{"formula": "Ga-Zn-O in the amorphous phase (Ga:Zn at. ratio 2:1)", "case": "O atom (bonded to 2 Ga and 1 Zn; 3.12 Å from the defect) at an O vacancy holding one H (charge +1; as H on metal; the missing O was bonded to 3 Ga; nearest metals Ga at 1.8 Å, Ga at 2.0 Å, Ga at 2.3 Å, Ga at 3.3 Å and Zn at 3.4 Å)", "xc": "r²SCAN", "remark": "not checked against measurements; a learned potential made the glass; without the cell's charged background, about 0.2 eV higher per unit of positive charge; with the core hole its sign may differ", "O 1s binding energy shift in the initial-state approximation, relative to the O mean in the pristine film [eV]": 0.16, "defect-induced initial-state shift in the O 1s binding energy of the same atom [eV]": 0.16}
{"formula": "InGaZnO4 in the amorphous phase", "case": "O atom (bonded to 1 In, 1 Ga and 2 Zn; to 1 In, 1 Ga and 1 Zn without the defect; 2.54 Å from the defect) at interstitial H (charge -1; as H on metal; nearest metals Zn at 1.6 Å, Ga at 1.7 Å, Zn at 3.0 Å, Zn at 3.2 Å and Ga at 3.3 Å)", "xc": "r²SCAN", "remark": "not checked against measurements; a learned potential made the glass; usually not the lowest form at this charge; without the cell's charged background, about 0.2 eV higher per unit of positive charge; with the core hole its sign may differ", "O 1s binding energy shift in the initial-state approximation, relative to the O mean in the pristine film [eV]": -0.31, "defect-induced initial-state shift in the O 1s binding energy of the same atom [eV]": -0.02}
{"formula": "In-Zn-O in the amorphous phase (In:Zn at. ratio 1:2)", "case": "O atom (bonded to 3 In and 1 Zn; 2.80 Å from the defect) at an O vacancy holding two H (charge 0; as two H on metals; the missing O was bonded to 2 In and 2 Zn; nearest metals Zn at 1.9 Å, In at 2.1 Å, In at 2.2 Å, Zn at 3.0 Å and Zn at 3.3 Å)", "xc": "r²SCAN", "remark": "not checked against measurements; a learned potential made the glass; with the core hole its sign may differ", "O 1s binding energy shift in the initial-state approximation, relative to the O mean in the pristine film [eV]": -0.01, "defect-induced initial-state shift in the O 1s binding energy of the same atom [eV]": 0.07}
{"formula": "a-InGaZnO (In:Ga:Zn = 2:1:2)", "case": "O atom (bonded to 2 In and 2 Zn; 3.43 Å from the defect) at interstitial H (charge -1; as a hydroxyl; nearest metals Zn at 2.5 Å, In at 2.6 Å, Ga at 2.6 Å, Zn at 2.6 Å and Zn at 2.7 Å)", "xc": "r²SCAN", "remark": "not checked against measurements; a learned potential made the glass; it may ionize in a larger cell; metals trap two of the electrons, and in HSE06 such forms are almost never as stable as charge +1; without the cell's charged background, about 0.2 eV higher per unit of positive charge; with the core hole its sign may differ", "O 1s binding energy shift in the initial-state approximation, relative to the O mean in the pristine film [eV]": 0.17, "defect-induced initial-state shift in the O 1s binding energy of the same atom [eV]": -0.12}
{"formula": "amorphous In-Zn oxide (In:Zn = 1:3)", "case": "O atom (bonded to 1 In and 3 Zn; to 4 Zn without the defect; 2.77 Å from the defect) at an O vacancy holding one H (charge +1; as H on metal; the missing O was bonded to 1 In and 3 Zn; nearest metals Zn at 1.7 Å, In at 2.1 Å, Zn at 2.2 Å, Zn at 2.5 Å and Zn at 3.1 Å)", "xc": "r²SCAN", "remark": "not checked against measurements; a learned potential made the glass; without the cell's charged background, about 0.2 eV higher per unit of positive charge; with the core hole its sign may differ", "O 1s binding energy shift in the initial-state approximation, relative to the O mean in the pristine film [eV]": 0.39, "defect-induced initial-state shift in the O 1s binding energy of the same atom [eV]": -0.27}
{"formula": "a-InGaZnO (In:Ga:Zn = 2:1:1)", "case": "O atom (bonded to 1 In, 1 Ga and 1 Zn; 3.01 Å from the defect) at an O vacancy holding one H (charge -1; as H on metal; the missing O was bonded to 1 Ga and 2 Zn; nearest metals Zn at 1.6 Å, Ga at 1.6 Å, Zn at 2.2 Å, Zn at 2.6 Å and In at 3.3 Å)", "xc": "r²SCAN", "remark": "not checked against measurements; a learned potential made the glass; the structure isn't a minimum in HSE06; it may ionize in a larger cell; metals trap two of the electrons, and in HSE06 such forms are almost never as stable as charge +1; without the cell's charged background, about 0.2 eV higher per unit of positive charge; with the core hole its sign may differ", "O 1s binding energy shift in the initial-state approximation, relative to the O mean in the pristine film [eV]": -0.32, "defect-induced initial-state shift in the O 1s binding energy of the same atom [eV]": -0.05}
{"formula": "In2O3 in the amorphous phase", "case": "O atom (bonded to 4 In; 3.85 Å from the defect) at an O vacancy holding one H (charge +1; as H on metal; the missing O was bonded to 4 In; nearest metals In at 2.0 Å, In at 2.1 Å, In at 2.4 Å, In at 2.4 Å and In at 3.7 Å)", "xc": "r²SCAN", "remark": "not checked against measurements; a learned potential made the glass; without the cell's charged background, about 0.2 eV higher per unit of positive charge; with the core hole its sign may differ", "O 1s binding energy shift in the initial-state approximation, relative to the O mean in the pristine film [eV]": 0.40, "defect-induced initial-state shift in the O 1s binding energy of the same atom [eV]": 0.03}
{"formula": "a-InGaZnO (In:Ga:Zn = 1:4:1)", "case": "O atom (bonded to 3 Ga; 2.85 Å from the defect) at an O vacancy (charge +2; the missing O was bonded to 3 Ga; nearest metals Ga at 2.0 Å, Ga at 2.1 Å, Ga at 2.2 Å, Ga at 2.9 Å and Ga at 3.5 Å)", "xc": "r²SCAN", "remark": "not checked against measurements; a learned potential made the glass; includes a lasting rearrangement of the glass; without the cell's charged background, about 0.2 eV higher per unit of positive charge; with the core hole its sign may differ", "O 1s binding energy shift in the initial-state approximation, relative to the O mean in the pristine film [eV]": 0.40, "defect-induced initial-state shift in the O 1s binding energy of the same atom [eV]": 0.34}
{"formula": "In-Zn-O in the amorphous phase (In:Zn at. ratio 5:1)", "case": "O atom (neighbours In at 2.08 Å (which has 5 O), In at 2.21 Å (6 O), In at 2.28 Å (6 O), In at 2.61 Å (5 O); 3.07 Å from the defect) at an O vacancy holding one H (charge +1; as H on metal; the missing O was bonded to 3 In; nearest metals In at 2.1 Å, In at 2.3 Å, In at 2.5 Å, In at 3.1 Å and In at 3.2 Å)", "xc": "r²SCAN", "remark": "not checked against measurements; a learned potential made the glass; without the cell's charged background, about 0.2 eV higher per unit of positive charge; with the core hole its sign may differ", "O 1s binding energy shift in the initial-state approximation, relative to the O mean in the pristine film [eV]": 0.01, "defect-induced initial-state shift in the O 1s binding energy of the same atom [eV]": 0.33}
{"formula": "a-InGaZnO (In:Ga:Zn = 1:1:4)", "case": "O atom (bonded to 1 Ga and 3 Zn; 3.74 Å from the defect) at interstitial H (charge +1; as a hydroxyl; nearest metals Zn at 2.3 Å, Zn at 2.5 Å, Zn at 2.5 Å, In at 2.6 Å and Ga at 2.7 Å)", "xc": "r²SCAN", "remark": "not checked against measurements; a learned potential made the glass; without the cell's charged background, about 0.2 eV higher per unit of positive charge; with the core hole its sign may differ", "O 1s binding energy shift in the initial-state approximation, relative to the O mean in the pristine film [eV]": -0.22, "defect-induced initial-state shift in the O 1s binding energy of the same atom [eV]": -0.10}
{"formula": "a-InGaZnO (In:Ga:Zn = 5:1:3)", "case": "O atom (bonded to 3 In and 1 Zn; 3.71 Å from the defect) at interstitial H (charge -1; as H on metal; nearest metals In at 1.8 Å, Zn at 1.9 Å, In at 2.3 Å, Ga at 2.5 Å and Zn at 3.4 Å)", "xc": "r²SCAN", "remark": "not checked against measurements; a learned potential made the glass; usually not the lowest form at this charge; without the cell's charged background, about 0.2 eV higher per unit of positive charge; with the core hole its sign may differ", "O 1s binding energy shift in the initial-state approximation, relative to the O mean in the pristine film [eV]": 0.12, "defect-induced initial-state shift in the O 1s binding energy of the same atom [eV]": 0.04}
{"formula": "a-InGaZnO (In:Ga:Zn = 3:1:2)", "case": "O atom (bonded to 1 Ga and 2 Zn; 3.75 Å from the defect) at interstitial H (charge -1; as a hydroxyl; nearest metals Zn at 2.3 Å, In at 2.4 Å, In at 2.7 Å, In at 2.8 Å and In at 3.0 Å)", "xc": "r²SCAN", "remark": "not checked against measurements; a learned potential made the glass; metals trap two of the electrons, and in HSE06 such forms are almost never as stable as charge +1; includes a lasting rearrangement of the glass; without the cell's charged background, about 0.2 eV higher per unit of positive charge; with the core hole its sign may differ", "O 1s binding energy shift in the initial-state approximation, relative to the O mean in the pristine film [eV]": 0.10, "defect-induced initial-state shift in the O 1s binding energy of the same atom [eV]": -0.25}